{"compound": "WMn2", "space_group": "P63/mmc", "system": "Co substituting for Mn (site 1 of 2), 12.5% Co", "method": "vdW-DF3-opt2", "density of electronic states g(E) within roughly 0.4 eV on either side of the Fermi level [states/eV per atom]": 1.107}
{"compound": "orthorhombic Zr₆N₂O", "space_group": "#58", "system": "neutral v_O, 36-atom cell, from the pure elements", "method": "GGA-PBEsol", "defect formation energy [eV]": 5.67}